Computed values

With r2SCAN+rVV10, we obtain for wurtzite lithium bromide a hole mass in the heaviest direction of 3.42 mₑ, a holes' distance to the next band at their edge of 0.07 eV, a holes' least distance to the next band, among the states near their edge of 0.00 eV and a distance from the holes' edge to the other spin's of 0.00 eV.